Relaxed structures from a DFT study of the gas-phase ligand exchange TaI5 + TiCl4 → TaClI4 + TiCl3I

They can include metastable forms and fragments. Learned potentials proposed many of the starting structures.

An intermediate (4 Cl, 5 I, 1 Ta and 1 Ti atoms, singlet), relaxed in ωB97X-D3(BJ):
11
pbc="F F F"
Ta -0.548 -0.907 1.367
I 0.441 -1.78 -1.092
I -1.307 0.429 3.467
I 1.662 0.772 1.091
I 0.928 -2.663 2.595
I -2.659 -2.393 1.045
Ti 0.588 1.016 -1.517
Cl -0.66 0.758 -3.287
Cl 2.58 0.782 -2.36
Cl -1.522 0.809 -0.091
Cl 0.498 3.175 -1.219
